Computed values

Compound & Space group & System & Functional & Result \\
\hline
cesium niobium nitride (CsNbN$_2$) & Fd$\bar{3}$m, cubic & temperature: 300 & self-consistent phonons (a learned potential corrected by PBEsol, on DFT's structure as the potential relaxed it when warm) & lowest static phonon frequency in the superlattice at 300 K (SCPH, PBEsol-corrected potential) -62 cm^-1; static frequency ω of the lowest-lying unit-cell-doubling phonon at T = 300 K by SCPH on a PBEsol-corrected potential -56 cm^-1; static frequency of the lowest zone-center optical phonon at 300 K (SCPH, PBEsol-corrected potential) -62 cm^-1; anharmonicity measure σ^A at 300 K (SCPH, structure relaxed with a PBEsol-corrected MLIP) 0.33; SCPH phonon stabilisation temperature with an interatomic potential corrected to PBEsol 780 K \\
cubic cesium germanium iodide & Pm$\bar{3}$m, cubic & temperature: 300 & self-consistent phonons (a learned potential corrected by PBEsol, on DFT's structure as the potential relaxed it when warm) & lowest static phonon frequency in the superlattice at 300 K (SCPH, PBEsol-corrected potential) 14 cm^-1; static frequency ω of the lowest-lying unit-cell-doubling phonon at T = 300 K by SCPH on a PBEsol-corrected potential 14 cm^-1; static frequency of the lowest zone-center optical phonon at 300 K (SCPH, PBEsol-corrected potential) 18 cm^-1; lowest static ω$_{opt}$(Γ) if that mode is polar (SCPH, 300 K, PBEsol-corrected potential) 18 cm^-1; anharmonicity measure σ^A at 300 K (SCPH, structure relaxed with a PBEsol-corrected MLIP) 0.63; F$_{vib}$(300 K) from SCPH with a PBEsol-corrected MLIP -105.1 meV atom⁻¹ \\
sodium lithium praseodymium chloride (Na$_2$LiPr$_3$Cl$_{12}$) & P3, trigonal & temperature: 300 & self-consistent phonons (a learned potential corrected by PBEsol, on DFT's structure as the potential relaxed it when warm) & lowest static phonon frequency in the superlattice at 300 K (SCPH, PBEsol-corrected potential) 26 cm^-1; static frequency ω of the lowest-lying unit-cell-doubling phonon at T = 300 K by SCPH on a PBEsol-corrected potential 26 cm^-1; static frequency of the lowest zone-center optical phonon at 300 K (SCPH, PBEsol-corrected potential) 39 cm^-1; lowest static ω$_{opt}$(Γ) if that mode is polar (SCPH, 300 K, PBEsol-corrected potential) 39 cm^-1; anharmonicity measure σ at 300 K including zero-point motion (SCPH, PBEsol-corrected potential) 0.38; F$_{vib}$(300 K) from SCPH with a PBEsol-corrected MLIP -29.4 meV atom⁻¹ \\
MgTi$_4$C$_2$S & P$\bar{6}$m2, hexagonal & temperature: 300 & self-consistent phonons (a learned potential corrected by PBEsol, on DFT's structure as the potential relaxed it when warm) & lowest static phonon frequency in the superlattice at 300 K (SCPH, PBEsol-corrected potential) 26 cm^-1; static frequency ω of the lowest-lying unit-cell-doubling phonon at T = 300 K by SCPH on a PBEsol-corrected potential 26 cm^-1; static frequency of the lowest zone-center optical phonon at 300 K (SCPH, PBEsol-corrected potential) 104 cm^-1; anharmonicity measure σ at 300 K (SCPH, PBEsol-corrected potential) 0.15; volume per atom at 300 K (SCPH, PBEsol-corrected ML potential) 13.81 Å3/atom; F$_{vib}$(300 K) from SCPH with a PBEsol-corrected MLIP 41.5 meV atom⁻¹ \\
KF5 & I4/mmm & temperature: 300 & self-consistent phonons (a learned potential corrected by PBEsol, on DFT's structure as the potential relaxed it when warm) & lowest static phonon frequency in the superlattice at 300 K (SCPH, PBEsol-corrected potential) -70 cm^-1; static frequency ω of the lowest-lying unit-cell-doubling phonon at T = 300 K by SCPH on a PBEsol-corrected potential -70 cm^-1; static frequency of the lowest zone-center optical phonon at 300 K (SCPH, PBEsol-corrected potential) -43 cm^-1; lowest static ω$_{opt}$(Γ) if that mode is polar (SCPH, 300 K, PBEsol-corrected potential) -43 cm^-1; anharmonicity measure σ^A at 300 K (SCPH, structure relaxed with a PBEsol-corrected MLIP) 0.50 \\
Ti$_2$AlC MAX phase & P6$_3$/mmc, hexagonal & temperature: 300 & self-consistent phonons (a learned potential corrected by PBEsol, on DFT's structure as the potential relaxed it when warm) & lowest static phonon frequency in the superlattice at 300 K (SCPH, PBEsol-corrected potential) 61 cm^-1; static frequency ω of the lowest-lying unit-cell-doubling phonon at T = 300 K by SCPH on a PBEsol-corrected potential 61 cm^-1; static frequency of the lowest zone-center optical phonon at 300 K (SCPH, PBEsol-corrected potential) 96 cm^-1; anharmonicity measure σ at 300 K including zero-point motion (SCPH, PBEsol-corrected potential) 0.15; volume per atom at 300 K (SCPH, PBEsol-corrected ML potential) 13.75 Å3/atom; F$_{vib}$(300 K) from SCPH with a PBEsol-corrected MLIP 42.7 meV atom⁻¹ \\
potassium hexafluoronickelate(IV) & Fm$\bar{3}$m, cubic & temperature: 300 & self-consistent phonons (a learned potential corrected by PBEsol, on DFT's structure as the potential relaxed it when warm) & lowest static phonon frequency in the superlattice at 300 K (SCPH, PBEsol-corrected potential) 35 cm^-1; static frequency ω of the lowest-lying unit-cell-doubling phonon at T = 300 K by SCPH on a PBEsol-corrected potential 44 cm^-1; static frequency of the lowest zone-center optical phonon at 300 K (SCPH, PBEsol-corrected potential) 62 cm^-1; anharmonicity measure σ^A at 300 K (SCPH, structure relaxed with a PBEsol-corrected MLIP) 0.25; volume per atom at 300 K (SCPH, PBEsol-corrected ML potential) 15.51 Å3/atom; F$_{vib}$(300 K) from SCPH with a PBEsol-corrected MLIP 4.3 meV atom⁻¹ \\
palladium silver hydride (Pd$_2$AgH$_2$) & I4/mmm, tetragonal & temperature: 300 & self-consistent phonons (a learned potential corrected by PBEsol, on DFT's structure as the potential relaxed it when warm) & lowest static phonon frequency in the superlattice at 300 K (SCPH, PBEsol-corrected potential) 24 cm^-1; static frequency ω of the lowest-lying unit-cell-doubling phonon at T = 300 K by SCPH on a PBEsol-corrected potential 47 cm^-1; static frequency of the lowest zone-center optical phonon at 300 K (SCPH, PBEsol-corrected potential) 87 cm^-1; anharmonicity measure σ at 300 K (SCPH, PBEsol-corrected potential) 0.59; volume per atom at 300 K (SCPH, PBEsol-corrected ML potential) 10.33 Å3/atom; F$_{vib}$(300 K) from SCPH with a PBEsol-corrected MLIP 15.0 meV atom⁻¹ \\
lead actinium fluoride (Pb$_2$AcF$_7$) & R3m, rhombohedral & temperature: 300 & self-consistent phonons (a learned potential corrected by PBEsol, on DFT's structure as the potential relaxed it when warm) & lowest static phonon frequency in the superlattice at 300 K (SCPH, PBEsol-corrected potential) -61 cm^-1; static frequency of the lowest zone-center optical phonon at 300 K (SCPH, PBEsol-corrected potential) 28 cm^-1; lowest static ω$_{opt}$(Γ) if that mode is polar (SCPH, 300 K, PBEsol-corrected potential) 28 cm^-1; anharmonicity measure σ^A at 300 K (SCPH, structure relaxed with a PBEsol-corrected MLIP) 0.44; volume per atom at 300 K (SCPH, PBEsol-corrected ML potential) 16.42 Å3/atom \\